First-principles data

With DFT-PBEsol, we obtain for ordered MgScMo0.5W0.5O4 (C2/m, No. 12) (+1.5% uniaxial strain along [010]) (remark: not the ground state) an atomic volume of 11 A^3/atom.
Calculations on LaGaSe2 (R-3m, No. 166) with WC yield a min. optical phonon freq. at Γ (imag. as negative) of 65.35 cm⁻¹.
With DFT-PBEsol, we obtain for KAuCl2 (C2/m, No. 12) an average ε_∞ of 2.437 and a directionally averaged long-wavelength refractive index of 1.561.
Calculations on BaCa2Pb3S6 (C2/m, No. 12) with WC yield a calculated band gap E_g of 1.6 eV.
With r2SCAN-L, we obtain for AuGeAs2 (C2/m, No. 12) an atomic volume of 21 A^3/atom.
Calculations on Cd3PbSTe3 (P3m1, No. 156) with BEEF-vdW (remark: without LO-TO splitting) yield a maximum zone-center phonon frequency (no LO-TO splitting) of 230 cm⁻¹.
With DFT-PBEsol, we obtain for ScIn3Se6 (R3) a Debye temperature from elastic constants of 212.6 K.
Calculations on TaPt (P4/mmm, No. 123) with hybrid DFT (HSE06) yield a min. optical phonon freq. at Γ (imag. as negative) of 117.9 cm⁻¹.
Calculations on Cu3Au-type Pt3Ni (+2.25% shear strain between [110] and [001]) with PBEsol+DMFT yield a maximum dynamically screened moment of a d shell in the paramagnetic state of 0.483 Bohr magnetons, a largest instantaneous d-shell moment m_inst of 1.076 Bohr magnetons and a ratio of the quasiparticle effective mass to the band mass of 1.731.
With DFT (LDA), we obtain for ordered Ba0.5Sr0.5W0.5Mo0.5O4 (I-4, No. 82) (remark: doubtful: it includes the strain energy of another functional's geometry) an E_f of -2.9 eV per atom.
With PET-MAD-S 1.6 (machine-learned potential), we obtain for CaHg3F8 (Pm-3m) a Voigt–Reuss–Hill shear modulus of 25.28 GPa, a Young's modulus E in the Hill approximation of 69.81 GPa, a highest Γ-point phonon frequency of the simulation cell of 378.5 cm⁻¹, an E_mix (ref. CaF2 and HgF2, both Fm-3m) of -3.024 meV per atom, an isotropic Poisson ratio (VRH) of 0.381 and a polycrystalline longitudinal elastic wave velocity v_l of 4.102 km s⁻¹.
With DFT-PBEsol, we obtain for Cs2Bi2O5 (P1, No. 1) (-2.25% uniaxial strain along [100]) (remark: without LO-TO splitting) a maximum zone-center phonon frequency (no LO-TO splitting) of 543 cm⁻¹.
Calculations on Li3As (Fm-3m, No. 225) with MS0 yield an E_f of -0.8 eV per atom. In experiments on Li3As (P63/mmc), the formation enthalpy is -340 kJ/mol.
With PET-OMat-S (machine-learned potential), we obtain for LiTiPtTl (F-43m) (remark: without LO-TO splitting) a maximum zone-center phonon frequency (no LO-TO splitting) of 355 cm⁻¹.
With DFT-PBEsol, we obtain for Ga2B2AsSb3 (R3m, No. 160) (remark: without LO-TO splitting) a maximum zone-center phonon frequency (no LO-TO splitting) of 593 cm⁻¹.
With DFT-PBEsol, we obtain for Ti6N (P-31m) a DOS near E_F (about ±0.2 eV) of 0.883 states/eV per atom.